| Formula | Symmetry | Case | Theory | Remark | Result |
|---|---|---|---|---|---|
| the reaction CH3OH* → CH2OH* + H* on Ir(100) | - | - | rev-vdW-DF2 | - | transition-state C–H bond length for the bond being broken 1.38 Å; ν_imag of the transition state (magnitude, slab frozen) 724 cm⁻¹; transition-state net Bader charge of the adsorbate 0.08 e; ZPE correction to E_a,fwd -0.15 eV |
| amorphous SiO2 with 4.1 × 10¹⁴ F atoms/cm² | - | etch step (*O)SiF3 + *Si-F → *O-*Si + SiF4(g), where the two that stay were already bonded before the step (SiF4 leaving, with a neighbour's F; once the site has reacted with 1 HF), initial d(Si-F) = 1.56, 1.57, 1.57 Å and d(Si-O) = 1.61 Å at the reacting Si, 1.61 Å bond broken, cell area 1.45 nm² | HSE06-D3(BJ)//r2SCAN+rVV10 | r2SCAN+rVV10 missed its lab check on desorption; one patch of a glass that a learned potential made; one site of one small amorphous model; the surface is metastable, as it has a lower form | energy change on reaction to the separated products 3.32 eV |
| bare (100)-oriented ZrN surface | - | ordered monolayer of the amine C6H7N (R-NH2 → RNH2*, R = phenyl), packing density 3.18 molecules/nm², 1 per supercell | r2SCAN+rVV10 on rev-vdW-DF2 geometries | this kind of calculation missed its lab check; such changes were mostly too negative | work-function modification Δϕ due to the coating -0.37 eV |
| layered hexagonal phase of GaN containing beryllium at 12.5% and germanium at 12.5% of the cation sites, constrained to stay flat | - | cell and ions relaxed to zero stress, single Ga36Be6Ge6N48 SQS cell | r2SCAN+rVV10 | - | mean Bader charge on Ga atoms 1.70 e; mean Bader charge on Ge atoms 2.11 e; mean Bader charge on Be atoms 1.74 e; mean Bader charge on N atoms -1.75 e |
| hydroxylated monoclinic HfO2(-111), with 2.3 terminal OH, 2.3 bridging OH and 2.3 H2O per nm² | - | F atom (bonded to Hf of the surface) of reacted NF3 (split into FNO (with O from the slab, with no bond to the surface) and 2 × F (on Hf)), coverage 0.76 per nm² | r2SCAN+rVV10 | other products may be lower | F(adsorbate)-Hf(surface) bond distance 1.98 Å; height relative to the topmost heavy atom of the surface before adsorption 0.0 Å |
| zinc-blende GaP | F-43m | S on P's site next to a vacancy of Ga, charge -1, spin 1/2, about Cs symmetry, nucleus: P with 4 Ga at 2.36 to 2.38 Å, 3.97 Å from the atom with the most spin, mean of 2 alike | PBEsol on HSE06 geometries | - | atomic spin population (Voronoi partitioning) 0.023 electrons |
| the reaction Rh(MeCp)(chd)* → Rh(MeCp)* + chd* on Rh(100) | - | chd: 1,3-cyclohexadiene | optB88-vdW//rev-vdW-DF2 | this method puts whole depositions too far uphill; an adsorbed state has a lower form, perhaps behind a barrier; a ligand is bound by another atom than usual; an adsorbate's ring lies on the surface, and has nearly left its metal | reaction energy at infinite separation of the adsorbed species -2.82 eV |
| wurtzite gallium mononitride | P6_3mc, no. 186 | In_Ga–N_i center, net spin moment: 1 μB for charge +2, 2 μB for charge +1 | HSE06 | the pair isn't bound at some charges; such energies were too low in their lab check | vertical emission energy for recombination of a conduction band electron with the defect in charge state +2 1.75 eV; vertical photoionisation energy for hole release from charge state +2 1.46 eV |
| 4H-carborundum | P6_3mc, no. 186 | Ir_Si, 4H polytype, charge 0, spin 1/2, on the hexagonal site of Si, about Cs symmetry, nucleus: C with 4 Si at 1.87 to 1.88 Å, 4.79 Å from the atom with the most spin | HSE06 | - | smallest-magnitude principal value of the ¹³C hyperfine tensor 9.56 MHz; middle principal component of the carbon-13 HFC tensor (ordered by magnitude) 9.63 MHz; ¹³C hyperfine tensor eigenvalue with the largest absolute value 13.3 MHz; core-polarization contribution to the ¹³C isotropic hyperfine coupling constant -0.98 MHz |
| ZrSiO4 | I41/amd | La on Zr's site next to interstitial H, in its lowest form at each charge | HSEsol | the pair may not be bound; not checked against measurements | relaxation volume in charge state -2 with the Fermi level at the valence band maximum 19.7 Å³; V_rel (q = -2, E_F = CBM) 11.6 Å³; dE_f/dε_∥ ((001) biaxial strain, tension positive, charge state -2, E_F = E_VBM) -350 meV/%; dE_f/dε for uniaxial stress ∥ [100] (ε > 0 in tension, q = -2, E_F = E_VBM, min. over orientations) -182 meV/%; formation energy change per unit tensile strain under [100] uniaxial stress, highest value over orientations, q = -2, E_F at the valence band maximum -150 meV/% |
| 2H-tungsten(IV) selenide | P6_3/mmc, no. 194 | N_Se–P_Se center, 2H polytype, at the measured lattice, charge 0, C1 symmetry, local vibrational mode: the 4th highest of 7 | r2SCAN | - | harmonic vibrational frequency 367 cm⁻¹ |
| mono-H-terminated Ge(111), one H per top-layer Ge | - | etch step (*Ge)2GeI2 + I(g) → (*Ge)GeI3 + *Ge• (I• breaking the Ge-Ge back bond; once the site has reacted with 1 HI), 1.25 nm² slab cell | RPBE//r2SCAN+rVV10 | not checked against measurements; its electronic state is in doubt; without the halogen atom's spin-orbit coupling | ΔE_rxn (separated reactants → product) -0.58 eV |
| amorphous indium-gallium oxide (1:2 In:Ga) | - | Ga atom (bonded to 4 O at 1.80 to 1.90 Å) (the 5th highest in coupling of 5 such), melt-quench model no. 6, without defects | HSE06 on r2SCAN geometries | such values missed their lab check; a learned potential made the glass | ⁷¹Ga quadrupolar coupling constant C_Q -21.4 MHz |
| Mo(110)-(2×1)-O with O in threefold hollows at half-monolayer coverage | - | band of the in-plane vibration of H bonded to three Mo (the lower in wavenumber of 2 such; 2 modes per cell) at the reacting site after the step H2 → H* + H* (H2 dissociates at a bond to H), 1.1 nm² per periodic cell | PBEsol | such values missed their lab check in r2SCAN+rVV10; the product may have lower forms | intensity-weighted centroid of the harmonic frequencies 733 cm⁻¹ |
| gaseous SbH(tBu)2 | - | name: bis(tert-butyl)hydridoantimony | ωB97M-V//ωB97X-D3(BJ) | - | cation relaxation energy (E_relaxed − E_neutral geometry) -0.47 eV |
| trinickel silicide | Pm-3m, no. 221 | vacancy-assisted Rh migration, at a Ni lattice site with a paired Ni vacancy, rich limits bounded by the pure elements or by spontaneously forming vacancies, no competing compounds included | PBEsol on r2SCAN geometries | the same calculation in r2SCAN missed its lab check; an upper bound; diffusion in real samples may be far faster | Q with thermal equilibrium vacancies (Ni-rich limit) 2.83 eV; Q with thermal equilibrium vacancies (Si-rich limit) 2.12 eV |